{"compound": "Sc₂BC₂", "space_group": "#139", "method": "r²SCAN", "formation energy [eV per atom]": -0.70}
{"compound": "NaNb3O6", "space_group": "Immm", "method": "HSE06", "band gap by HSE06 [eV]": 0.17}
{"compound": "CaFeTc₂O₆", "space_group": "#137", "method": "r²SCAN+U", "volume [Å³ per atom]": 11.1}
{"compound": "WNiB", "space_group": "#63", "method": "r²SCAN", "energy above competing phases [meV/atom]": 105, "states at Fermi level [per eV per atom]": 0.49}
{"compound": "PH3S", "space_group": "R3m", "method": "r²SCAN+D4", "density [g/cm³]": 1.48, "energy above competing phases [meV/atom]": 16}
{"compound": "ZrPd₂Zn", "space_group": "#59", "method": "r²SCAN", "computed band gap [eV]": 0.00}
{"compound": "KCuAu₃Zn", "space_group": "#187", "method": "r²SCAN", "density [g/cm³]": 10.61, "cohesive energy [eV/atom]": 2.96, "states at Fermi level [per eV per atom]": 0.34}
{"compound": "Rb₂MoF₆", "space_group": "#36", "method": "r²SCAN+U", "remark": "the magnetic order is undecided", "largest atomic moment [μB]": 1.09, "magnetisation [T]": 0.15, "lead of parallel spins over the best other order [meV per magnetic atom]": 0.0}
{"compound": "Na₂GeTeO₆", "space_group": "#146", "method": "r²SCAN+rVV10", "shear modulus [GPa]": 51, "Young's modulus [GPa]": 131}
{"compound": "8H hexagonal perovskite Ba₂CrTaO₆", "method": "r²SCAN+U", "density [g/cm³]": 7.43, "energy above competing phases [meV/atom]": -68}
{"compound": "La₃Gd₃AuBi₂", "space_group": "#189", "method": "r²SCAN", "magnetic moment [μB per atom]": 2.97}
{"compound": "FeSc₃O₆", "space_group": "#8", "method": "HSE06", "computed least direct gap [eV]": 4.49}
{"compound": "CaAuBi", "space_group": "#186", "method": "r²SCAN+rVV10", "shear modulus [GPa]": 27, "Young's modulus [GPa]": 71}
{"compound": "RbK₃S₂", "space_group": "#115", "method": "r²SCAN", "computed band gap [eV]": 2.54}
{"compound": "LiMnScF₇", "space_group": "#9", "method": "r²SCAN+U", "remark": "the magnetic order is undecided", "magnetic moment [μB per atom]": 0.40}
{"compound": "Li₄Ni₅O₁₀", "space_group": "#12", "method": "r²SCAN+U", "largest atomic moment [μB]": 1.66, "magnetisation [T]": 0.00, "lead of parallel spins over the best other order [meV per magnetic atom]": -1}